Task: estimate the MACE-MPA-0 (machine-learned potential) result for ZrTiGe2Si2 (space group P2).
Answer: G_Hill 83.06 GPa, E_Hill 205.2 GPa and Poisson's ratio (Hill) 0.235

Task: estimate the PET-OMAD-S+D3(BJ) (machine-learned potential) result for Se2S7 (space group P1).
Answer: G_Hill 15.38 GPa, E_Hill 38.41 GPa, maximum zone-centre phonon frequency ω_max of the modelled cell 424.4 1/cm and Poisson's ratio (Hill) 0.248